According to PBEsol, GeSnO₄ [#11] has an atomic volume of 12.2 A^3/atom.
According to PBEsol, TiBiFe₂O₆ [#146] (under biaxial strain of -3% in the (112̄0) plane) has an atomic volume of 10.9 A^3/atom.
According to PBE, L12 lanthanum tristannide [#221] has a Drude plasma energy ħω_p averaged over directions of 6.803 eV and a ρ0λ averaged over transport directions of 9.870 10⁻¹⁶ Ω m².
According to PBE, Si₂GeO₆ [#5] (uniaxial strain ε = +0.75% along [100]) has an average electron effective mass of 0.54 mₑ.